{"formula": "NbMoW10", "sg": "P-1", "xc": "r2SCAN meta-GGA", "density [g/cm^3]": 17.50, "average distance from each atom to its closest neighbor [Å]": 2.738, "unit-cell parameter a [Å]": 5.265, "b [Å]": 6.361, "c-axis lattice parameter [Å]": 6.914, "average nearest-neighbor distance at the 8-coordinate Mo site [Å]": 2.753}